Computed values

Q: What does PET-OMAD-S (machine-learned potential) give for a neutral cadmium monovacancy (V_Cd) in ordered Cd0.5Hg0.25Zn0.25Te (#25) (32-atom simulation cell, with respect to the elemental phases)?
A: The defect formation energy is 2.04 eV.

Q: What does rev-vdW-DF2 give for an ordered Ga0.5Al0.5Sb(100) slab (#31) (4.3 Å thick)?
A: The electron affinity is 3.97 eV.

Task: estimate the r2SCAN result for a neutral hydrogen monovacancy (V_H) in carbon nitride imide (HC2N3) (48-atom simulation cell, with respect to the elemental phases).
Answer: defect formation energy 2.25 eV

Task: estimate the vdW-DF3-opt1 result for neutral interstitial hydrogen (H_i) in AuZn (#198) (32-atom cell, Zn-rich growth conditions) (remark: doubtful: it includes the strain energy of another functional's geometry).
Answer: defect formation energy 0.82 eV

Q: What does HSE06 give for a neutral niobium-on-zirconium antisite defect (Nb_Zr) in a sheet of HfZrNbS6 (36-atom supercell)?
A: The density of states within about 0.4 eV of the Fermi level is 0.253 states/eV per atom.

Task: estimate the HSE06 result for a substitutional iron impurity at the selenium site (Fe_Se) in strontium selenite (#62) (substituted fraction x = 1/8).
Answer: substitution energy 0.60 eV

Task: estimate the r2SCAN result for a Ta2W2C3Si(010) slab (#12) (6.1 Å thick).
Answer: work function 4.61 eV

Task: estimate the HSE06 result for a neutral Ta interstitial in RbTaP2O8 (C2/m) (36-atom cell).
Answer: computed widest gap near the Fermi level 2.277 eV, computed gap between filled and empty levels 1.325 eV, net spin moment of the cell 1 μB and largest spin moment on one atom 0.475 μB

Q: What does HSE06 give for a substitutional ruthenium impurity at the titanium site (Ru_Ti) in LT-TiPtGe (substituted fraction x = 1/8)?
A: The computed widest gap near the Fermi level is 0.693 eV, the computed gap between filled and empty levels is 0.000 eV, the net spin moment of the cell is 4 μB and the largest spin moment on one atom is 2.551 μB.

Q: What does LDA give for a Sc4NS(010) slab (#12) (8.4 Å thick) (remark: doubtful: it includes the strain energy of another functional's geometry)?
A: The surface energy is 1.70 J/m².

Task: estimate the HSEsol result for a neutral niobium monovacancy (V_Nb) (5-fold site) in Nb6Si5 (#15) (44-atom supercell).
Answer: density of states within about 0.4 eV of the Fermi level 0.406 states/eV per atom

Q: What does r2SCAN+D3(BJ) give for a substitutional zirconium impurity at the mercury site (Zr_Hg) in stannite-type Cu2HgSnTe4 (substituted fraction x = 1/4) (remark: doubtful)?
A: The net spin moment of the cell is 0.445 μB and the largest spin moment on one atom is 0.230 μB.